Task: estimate the ωB97M-V//PBE0-D3(BJ) result for the gas-phase reaction SnCl3(NHEt) → SnHCl3 + HN=CHMe (remark: not checked against measurements).
Answer: enthalpy of activation at 298 K (one step) 226.0 kJ/mol, one-step activation free energy at 298 K and 1 bar 227 kJ/mol, one-step activation free energy at 500 K and 1 bar 228 kJ/mol and one-step activation free energy at 700 K and 1 bar 228 kJ/mol

Task: estimate the LAK on r2SCAN geometries result for an O atom (neighbours Ga at 1.84 Å (which has 4 O), Ga at 1.84 Å (4 O), Zn at 1.96 Å (3 O); 3.66 Å from the defect) at an O vacancy holding one H (charge 0; as H on metal; the missing O was bonded to 4 Zn; nearest metals Zn at 2.0 Å, Zn at 2.0 Å, Zn at 2.0 Å, Zn at 2.2 Å and Zn at 3.2 Å) in amorphous In-Ga-Zn oxide (In:Ga:Zn = 1:3:6) (remark: not checked against measurements; a learned potential made the glass; it may ionize in a larger cell; this form is never the stable one in HSE06).
Answer: isotropic component of the ¹⁷O hyperfine tensor -49.0 MHz, principal ¹⁷O hyperfine coupling constant of smallest magnitude -42.3 MHz, ¹⁷O hyperfine coupling Ayy (intermediate-magnitude principal value) -42.3 MHz and principal value of A(¹⁷O) with the largest magnitude -62.4 MHz

Task: estimate the r2SCAN + SOC + Boltzmann transport with a constant mean free path result for Zr3Ga5 (space group Cmcm) (r2SCAN structure, axes b < a < c) (remark: the same calculation in r2SCAN missed its lab check).
Answer: apparent carrier concentration from the magnitude of the mean Hall coefficient at 295 K 0.992 ×10²² cm⁻³ and μH(295 K) per nm of mean free path 2.71 cm2/V·s

Q: What does scalar-relativistic r2SCAN give for an isolated neutral K–W atom pair (lowest-energy spin-unrestricted solution found)?
A: The number of unpaired electrons (nα − nβ) at r = 0.7 Å is 1, the number of unpaired electrons (nα − nβ) at r = 0.8 Å is 1, the number of unpaired electrons (nα − nβ) at r = 0.9 Å is 3, the number of unpaired electrons (nα − nβ) at r = 1 Å is 1, the number of unpaired electrons (nα − nβ) at r = 1.1 Å is 1 and the number of unpaired electrons (nα − nβ) at r = 1.2 Å is 3.

Task: estimate the LDA result for tetragonal (P42/nmc) Hf0.5Zr0.5O2:Al,F with Al at a cation-site fraction of 3.12% and F at an anion-site fraction of 1.56% (fully relaxed Zr16Hf15AlO63F supercell, one special quasi-random structure) (remark: the same calculation in r2SCAN+rVV10 missed its lab check; functionals disagree widely).
Answer: ⟨ε^S⟩, static relative permittivity 41.8, smallest principal static relative permittivity, strain-clamped 20.3, intermediate principal clamped static permittivity ε^S 50.6 and greatest principal value of the static relative permittivity tensor at zero strain change 54.4

Q: What does r2SCAN give for oxygen interstitial in low-density a-InGaZnO4 with a density of 4.75 g cm⁻³ (peroxide site, bond lengths at q = 0: O–In 2.17 and 2.25 Å on one end, O–Zn 2.09 Å and O–In 2.16 Å on the other, EF = EC, μ_O = ½E(O2)) (remark: a learned potential made the glass; not checked against measurements, and a related check on crystals missed; one site in one model; includes a lasting rearrangement of the glass)?
A: The formation energy of the defect in the -2 charge state is -1.42 eV.

Q: What does optB88-vdW//rev-vdW-DF2 give for Zr(CH3NCH2)(N(CH3)2) adsorbed on Si-terminated ZrSi2(021) (axes c < a < b) (remark: the same calculation in rev-vdW-DF2 missed its lab check)?
A: The E_f (vs. Zr(s), CH4(g), NH3(g), H2(g)) is 1.10 eV.

Q: What does r2SCAN + Boltzmann transport with electron-phonon scattering give for D022 niobium trialuminide (remark: this method missed its lab check on Hall coefficients for a constant mean free path; the functionals disagree on the Hall coefficient's sign)?
A: The low-field ordinary Hall constant at 295 K for a field applied along the a direction (positive if hole-like) is -59.5 ×10⁻¹⁰ m³/C, the low-field ordinary Hall coefficient RH at 295 K for B ∥ c is 110 ×10⁻¹⁰ m³/C and the directionally averaged low-field Hall coefficient R0 at T = 295 K is -2.99 ×10⁻¹⁰ m³/C.

Q: What does ωB97M-V/SMD//B3LYP-D4 give for the first intermediate in the aqueous cleavage of the Si-O bond of Si(C2H5)(OH)2-OSiH3 (a cluster model of a low-k film or a silane's monolayer) by HF with H3O⁺ (3 further explicit waters, etchant at 1 mol/L, its parts already together, associative path; at this point: adduct)?
A: The Wiberg bond order (WBO) of the silicon–oxygen bond to the leaving group is 0.71, the IAO-derived charge of the silicon center is 1.82 e, the IAO partial charge of the leaving oxygen atom is -1.01 e and the Wiberg bond index of the newly formed Si–F bond is 0.51.

Q: What does optB88-vdW//rev-vdW-DF2 give for the reaction Ru(PhEt)(chd)* + O* → Ru(chd)* + cyclo[C(CH2CH3)(O)CHCHCHCHCH]* on Ru(0001) precovered with 7.5 O per nm² (1.59 nm² cell, PhEt: ethylbenzene, chd: 1,3-cyclohexadiene) (remark: the same calculation in rev-vdW-DF2 missed its lab check on clean surfaces' barriers; only an estimate, as no saddle converged)?
A: The activation barrier with respect to the separately adsorbed reactants is 1.70 eV.

Task: estimate the HSE06 result for the tin–fluorine complex (Sn_Hf–F_O) in monoclinic hafnia (space group P21/c, no. 14) (lowest-energy configuration for each charge state) (remark: its two charges lie on unlike sites or axes; not checked against measurements).
Answer: ε(+1/-1) − E_VBM at ΔV/V = -1.5% (hydrostatic) 4.279 eV, ε(+1/-1) − E_VBM at ΔV/V = +1.5% (hydrostatic) 4.008 eV, (+1/-1) charge transition level above the VBM at -2% biaxial strain in the (001) plane 4.403 eV, (+1/-1) charge transition level above the VBM at +2% biaxial strain in the (001) plane 3.881 eV, (+1/-1) charge transition level above the VBM at -1% strain under uniaxial stress along [100] 4.215 eV and (+1/-1) charge transition level above the VBM at +1% strain under uniaxial stress along [100] 4.057 eV

Q: What does optB88-vdW//rev-vdW-DF2 give for CoCl2 adsorbed on Si-terminated CoSi2(111) (remark: the same calculation in rev-vdW-DF2 missed its lab check on binding energies)?
A: The harmonic Gibbs free energy of adsorption at 10 Pa and 200 °C is -2.02 eV, the harmonic Gibbs free energy of adsorption at 10 Pa and 300 °C is -1.74 eV and the harmonic Gibbs free energy of adsorption at 10 Pa and 400 °C is -1.47 eV.

Q: What does HSE06 give for the hydrogen–nitrogen complex (H_i–N_Ge) in diamond-cubic germanium (lowest-energy configuration for each charge state) (remark: unreliable, as a carrier is only weakly bound)?
A: The ΔE_form at ε_vol = -1.5% (hydrostatic), q = -1, EF at VBM is -41 meV.

Task: estimate the r2SCAN+rVV10 result for the reaction Hf-O-H* + SiMe3(NMe2) → Hf-O-SiMe3* + HNMe2 (next cycle's ligand exchange; following O-H* + HfCl4 → O-HfCl3* + HCl and then O-HfCl3* + H2O → O-HfCl2(OH)* + HCl and then O-HfCl2(OH)* + H2O → O-HfCl(OH)2* + HCl and then O-HfCl(OH)2* + H2O → O-Hf(OH)3* + HCl; the grafted Hf is bonded to one O and one OH of the surface) on hydroxylated (101) surface of α-cristobalite SiO2, 4.9 OH nm⁻², all single silanols (A = 1.63 nm² per surface cell) (remark: not checked against measurements).
Answer: binding energy before reaction (negative if bound) -1.01 eV, E_rxn (separated products vs. separated reactants) -1.08 eV, reaction energy from separated reactants to adsorbed products, before desorption -1.37 eV and E_des (product) 0.30 eV

Q: What does ωB97X-D3(BJ) give for gaseous As(CF3)2 (name: bis(trifluoromethyl)arsenic)?
A: The net atomic charge of arsenic in the Hirshfeld scheme is 0.21 e, the Hirshfeld charge on each trifluoromethyl ligand is -0.11 e, the Hirshfeld spin population on the As atom is 0.88 and the Hirshfeld spin population on each trifluoromethyl ligand is 0.06.

Task: estimate the RPBE//rev-vdW-DF2 result for the CH3NC(CH3)NC + O → CH2NC(CH3)NC + OH reaction with all species adsorbed on Rh(111) (remark: not checked against measurements).
Answer: reaction energy E_rxn, non-interacting separate adsorbates 0.28 eV

Task: estimate the r2SCAN result for B at the coincidence interface of Ru(0001) with N-terminated TiN(111) (one solute atom per 1.01 nm², matched at 16:13 surface cells, rotated by 13.9°, TiN strained by 0.3% and 0.3%) (remark: not checked against measurements; an idealized interface, with no sites tried inside the TiN).
Answer: interstitial-solute segregation energy to the Ru fracture surface from bulk ruthenium (negative for favorable segregation) -1.16 eV

Q: What does r2SCAN+rVV10 give for a single Mo adatom on Si(100)-(2×1), with one H on each dimer atom (remark: this method missed its lab check on barriers; the search for paths was incomplete; the adatom is metastable, as it's lower once it enters or rearranges the surface; it may sink or react before it hops; a saddle lies slightly off the traced path; it lies within the top layers, so is no ordinary adatom; assumes that the spin changes freely along the path)?
A: The lowest hopping diffusion barrier is 1.106 eV.

Q: What does HSE06-D3(BJ)//r2SCAN+rVV10 give for the etch step (*N)2SiF2 + HF(g) + H2O(g) → (*N)SiF3 + *NH + H2O(g) (HF breaking the Si-N back bond, with H2O as the proton's relay; once the site has reacted with 1 HF) on a-Si3N4 with 4.3 NH2/nm² and 4.3 NH/nm² (reacting Si: initial d(Si-F) = 1.59, 1.61 Å, d(Si-N) = 1.73, 1.75 Å, 1.73 Å bond broken, 1.16 nm² supercell) (remark: not checked against measurements; its edge-sharing tetrahedra may be unusually reactive; one patch of a glass that a learned potential made; one site of one small amorphous model; the surface is metastable, as it has a lower form)?
A: The energy of reaction for infinitely separated reactants and products is -0.10 eV and the reaction energy from separated reactants to adsorbed products is -0.63 eV.

Task: estimate the r2SCAN result for an In atom (with a share of the trapped electrons; neighbours O at 2.10, 2.24, 2.32, 2.39 and 2.43 Å; nearest metal In at 2.83 Å; 2.41 Å from the defect) at interstitial H (charge -1; as a hydroxyl; nearest metals Ga at 2.3 Å, In at 2.4 Å, In at 2.6 Å, Zn at 2.7 Å and In at 2.9 Å) in amorphous In-Ga-Zn oxide (In:Ga:Zn = 2:1:2) (remark: such values missed their lab check, which had only other elements; a learned potential made the glass; metals trap two of the electrons, and in HSE06 such forms are almost never as stable as charge +1).
Answer: nuclear quadrupole interaction constant C_Q(¹¹⁵In) -292 MHz and electric field gradient asymmetry parameter 0.29

Q: What does rev-vdW-DF2 give for HCHO adsorbed on Ir(111) precovered with 1.9 (MeCp) per nm² (1.61 nm² cell) (remark: this method missed its lab check on clean surfaces; an adsorbed state may be short-lived; the clean surface's cell may differ in width)?
A: The change in E_ads with respect to the pristine surface (positive = less strongly bound) is 0.08 eV.

Task: estimate the B3LYP-D4/C-PCM with no outer waters result for [TeO(C2H4NO2)(OH)4]− in water (octahedral, singlet, ligand bound by 1 amine N; ligand, in any protonation state: glycinate).
Answer: maximum harmonic frequency ω_max 3739 cm-1

Task: estimate the PBEsol result for polar orthorhombic (Pca21) ZrO2 with Sc on 3.12% of the cation sites and Nb on 3.12% of the cation sites (stress-free, single Zr30ScNbO64 special quasirandom structure, lowest-barrier path found without constraints for polarization reversal in 32 formula units) (remark: not checked against measurements).
Answer: energy barrier to polarisation reversal, ΔEb 36.7 meV per formula unit

Task: estimate the r2SCAN on HSE06 geometries result for the hydrogen–boron complex (H_i–B_C) in 4H-silicon carbide (space group P63mc, no. 186) (4H polytype, charge -1, spin 1/2, on the quasi-cubic site of C, about Cs symmetry, nucleus: B with 1 H at 1.31 Å and 4 Si at 1.93 to 1.99 Å, part of the defect, 1.31 Å from the atom with the most spin) (remark: this charge is never the stable one).
Answer: ¹¹B nuclear quadrupole coupling eQV_zz/h 1.16 MHz and integrated spin magnetization in the atom's Voronoi volume 0.079 electrons

Task: estimate the r2SCAN+rVV10//rev-vdW-DF2 result for niobium tetraiodide (space group Cmc21, no. 36) (remark: not checked against measurements).
Answer: E_form (from solid Nb and I₂ gas) -0.90 eV/atom

Task: estimate the HSE06 result for Ba on Ce's site in ceria (CeO2) (space group Fm-3m).
Answer: shortest Ba–O separation, defect charge +2 2.56 Å, magnitude of the Ba displacement from its lattice site for defect charge +2 0.07 Å, shortest Ba–O separation, defect charge 0 2.56 Å, magnitude of the Ba displacement from its lattice site for defect charge 0 0.12 Å, shortest Ba–O separation, defect charge -2 2.59 Å and magnitude of the Ba displacement from its lattice site for defect charge -2 0.00 Å

Task: estimate the PBEsol result for polar orthorhombic (Pca21) ZrO2 with Mg on 6.25% of the cation sites and compensating vacancies on 3.12% of the O sites ((111) film, 0% biaxial strain, Zr30Mg2O62 SQS cell, single domain, axis 1 = long axis, axis 3 ∥ P (fluorite reference)) (remark: not checked against measurements).
Answer: elastic constant C11 317 GPa, elastic constant C22 363 GPa, elastic constant C33 368 GPa, elastic constant C23 129 GPa, elastic constant C13 100 GPa and elastic constant C12 140 GPa

Q: What does r2SCAN+rVV10 give for the reaction HfCp(NMe2)3 → Hf(C5H5)(NMe2)2* + NMe2* (HfCp(NMe2)3 = (cyclopentadienyl)tris(dimethylamido)hafnium) at a full inhibitor layer of pyrrole (bound by pyrrole → C4H4N* + ½ H2; 4.0 per nm²) on clean (111) facet of Cu (A = 1.48 nm² per cell) (remark: not checked against measurements; an unconfirmed saddle; the inhibitors move aside, over an unknown barrier)?
A: The transition-state level, with the zero of energy at the separated reactants is 0.61 eV, the Ea from the adsorbed state is 1.53 eV and the ETS(inhibited) − ETS(uninhibited), each at its best site is 1.38 eV.

Q: What does ωB97M-V//ωB97X-D3(BJ) give for Cl atom loss from gaseous SiHClBrI to form SiHBrI (remark: not checked against measurements)?
A: The bond dissociation energy at 0 K is 4.60 eV.

Task: estimate the ωB97X-D3(BJ) result for the gas-phase ligand exchange Cu(iPr-amd) + Zn(C2H5)2 → Cu(C2H5) + Zn(iPr-amd)(C2H5) (iPr-amd: N,N'-diisopropylacetamidinate).
Answer: ΔSr(T = 298 K, P = 1 bar) -12.6 J/(mol K) and ΔZPE of reaction 0.5 kJ/mol

Q: What does r2SCAN-D4//ωB97X-D3(BJ) give for Cl atom loss from gaseous YCl2I to form YClI (remark: not checked against measurements)?
A: The bond dissociation energy at 0 K is 5.35 eV.

Task: estimate the HSE06 result for the hydrogen–fluorine complex (H_i–F_i) in monoclinic zirconium dioxide (charge -1, spin 1/2, about C1 symmetry, nucleus: Zr with 7 O at 2.08 to 2.27 Å, 3.24 Å from the atom with the most spin) (remark: this charge is never the stable one).
Answer: integrated spin magnetization in the atom's Voronoi volume 0.138 electrons, Ns↑ − Ns↓ in the atom's PAW sphere 0.010 electrons, l = 1 component of the spin population in the atom's PAW sphere 0.001 electrons, Nd↑ − Nd↓ in the atom's PAW sphere 0.096 electrons and Nf↑ − Nf↓ in the atom's PAW sphere 0.001 electrons